First-principles data

Bi6O20P4Pb(001) slab (space group P-1, no. 2), against: InP by band alignment (HSE06, as a correction to r2SCAN) (remark: about 0.9 eV less on a face of like energy) → HSE06 hole injection barrier from InP 1.70 eV
LuNdO3(100) slab (space group Pnma, no. 62) by band alignment (HSE06, as a correction to r2SCAN) (remark: about 0.4 eV more on a face of like energy; 4f levels left out) → HSE06 hole injection barrier from InP 1.00 eV, limiting energy barrier from InP at the lowest-energy facet with the HSE06 hybrid functional 1.00 eV